Calculated properties

We ran hybrid DFT (HSE06) on LiMgYAg (Pmm2) (2 + 2 superlattice) (remark: doubtful: it relaxed to a cell whose proportions differ from the given one's by over 8%) and found that its calculated band gap is 0.00 eV.

When Rh6IrPt (P4/mmm, no. 123) (1 + 1 superlattice) is calculated with hybrid DFT (HSE06), the calculated band gap is 0.00 eV.

When Co8N (Fm-3m, no. 225) is calculated with SevenNet-l3i5 (machine-learned potential), the V/N is 10.4 Å³ per atom.

When Al2SbAs (P-6m2) (1 + 1 superlattice) is calculated with PET-OMAD-S (machine-learned potential), the bulk elastic modulus is 73 GPa.

We ran DFT (PBEsol) on Cd2SeS (P3m1) (3 + 3 superlattice) and found that its polycrystalline shear modulus in the Voigt-Reuss-Hill approximation is 15.92 GPa, its Hill Young's modulus EH is 43.65 GPa, its Poisson's ratio (Voigt–Reuss–Hill average) is 0.371, its vL (polycrystal) is 3.841 km s⁻¹, its transverse elastic wave velocity in the polycrystal is 1.739 km s⁻¹ and its θD^el is 195.8 K.

We ran TM on CuAl2-type Cr2B (remark: doubtful: it includes the strain energy of another functional's geometry) and found that its E_f is -0.40 eV atom⁻¹.

We ran DFT (r2SCAN) on Ca2Al4SnGe (Cmmm, no. 65) and found that its density is 3.765 g/cm³, its mean distance to the closest neighbouring atom is 3.027 Å, its lattice constant a is 8.595 Å, its unit cell dimension c is 4.307 Å and its average bond length from Al to its 12 closest atoms is 3.095 Å.

We ran DFT (PBEsol) on YNiPtB2C (Cmmm, no. 65) (2 + 2 superlattice) and found that its DOS within ~0.4 eV of EF is 0.380 states/eV per atom.

When TaNbMn2Ni4 (P4/nmm) (2 + 2 superlattice) is calculated with DFT (PBEsol), the reflectivity at 589 nm is 60.31 %, the RI at 589 nm is 4.223, the extinction coefficient k at 589 nm is 3.909, the RI at 193 nm is 0.981 and the extinction coefficient k at 193 nm is 2.460.

We ran rVV10 on a sheet of Mn2Ga2Se5 (two layers, parallel, Se over a deeper Se) and found that its DOS within ~0.2 eV of EF is 0.284 states/eV per atom, its max. atomic spin moment ms is 4.262 Bohr magnetons and its binding energy per unit area between the two layers is 0.348 J m⁻².

We ran DFT (PBEsol) on AlGaS2Te (Pmm2, no. 25) (2 + 2 superlattice) (remark: doubtful) and found that its effective mass of electrons is 0.45 m_e.

When V2Ru3Ir3 (R-3m, no. 166) (1 + 1 superlattice) is calculated with AM05, the calculated band gap is 0.00 eV.

We ran DFT (PBEsol) on TaNbWAl (P4mm, no. 99) (1 + 1 superlattice) and found that its DOS within ~0.4 eV of EF is 0.644 states/eV per atom.

When InCrFBr2 (P4/mmm, no. 123) is calculated with hybrid DFT (HSE06), the net magnetization is 0.80 μB/atom.

We ran MGGAC on FeB-type TiSi and found that its DOS within ~0.4 eV of EF is 0.359 states/eV per atom.

We ran DFT (r2SCAN) on YNi2Si2 (P4/nmm, no. 129) and found that its E_f is -0.87 eV atom⁻¹.